| formula | symmetry | case | method | remark | surface energy [J/m2] |
|---|---|---|---|---|---|
| Y2CuO2I3 | P21/m | (10-3) facet | r2SCAN+rVV10 | may be polar | 0.5 |
| Cs2PdI2Cl4 | I4/mmm | (110) surface | r2SCAN+rVV10 | - | 0.3 |
| La4NiN | Cmcm | (010) facet, spin polarisation off | r²SCAN | - | 0.3 |
| Mo3Be | Pm-3n | (310) facet | r²SCAN | - | 3.0 |
| Cu3TaTe2Se2 | Cmm2 | (001) facet | r2SCAN+D4 | - | 0.6 |
| LaIr2Al2 | P4/nmm | (103) facet | PBE | - | 1.4 |
| NiAsSe | P213 | (100) facet, spin polarisation off | r²SCAN | - | 0.5 |
| WSe3Cl | P-1 | (001) facet | r2SCAN+rVV10 | - | 0.1 |
| SrSn | Cmcm | (111) facet | PBE | - | 0.5 |
| KRh2Sb2 | I4/mmm | (001) facet, differently terminated | r2SCAN+rVV10 | - | 0.6 |
| ThPa4 | P4/nmm | (001) facet | r²SCAN | - | 1.2 |
| ZrBi | Cmcm | (010) facet | r²SCAN | - | 0.7 |
| V2ReTc | Fm-3m | (331) facet | r2SCAN+rVV10 | - | 3.9 |
| Rh2O3(II) | - | (001) facet | r²SCAN | - | 1.9 |
| SrCu5 | P6/mmm | (10-10) surface | PBE | - | 0.9 |
| Ba3InN | Pm-3m | (211) facet | PBE | - | 0.2 |
| Cs2Zn5O6 | F222 | (113) facet | r2SCAN+rVV10 | perhaps lowered by a distortion | 0.5 |
| Sc2O2S | P63/mmc | (0001) facet | r²SCAN | - | 1.0 |
| MgAl3C3 | P63/mmc | (0001) surface | r²SCAN | - | 1.4 |
| HfZr2 | Cm | (100) facet | r²SCAN | - | 1.9 |
| MgMoO3 | P-1 | (111) facet | r²SCAN | - | 1.1 |
| YRhTe | F-43m | (210) facet | r2SCAN+rVV10 | - | 1.3 |
| CsPt2P2 | I4/mmm | (103) facet | r2SCAN+rVV10 | - | 0.5 |
| PdHg2 | P4/mmm | (100) facet, differently terminated | r²SCAN | - | 0.6 |
| YThH4 | P4/mmm | (100) facet | r2SCAN+rVV10 | - | 1.5 |
| Li2Cu3Ge | R-3m | (0001) facet | r²SCAN | - | 0.9 |
| Zr2ReCu | Fm-3m | (111) facet, differently terminated | r2SCAN+rVV10 | - | 2.2 |
| La3CuSiS7 | P63 | (11-21) surface | r²SCAN | - | 0.8 |
| Ta5Ga3 | P63/mcm | (10-12) facet | r²SCAN | - | 2.0 |
| ZrCu2P2 | P-3m1 | (01-12) facet | r2SCAN+rVV10 | - | 1.1 |
| ZrGa2 | I4/mmm | (110) facet | r²SCAN | - | 1.2 |
| Ir2AlB2 | I4/mmm | (101) facet | PBE | - | 1.7 |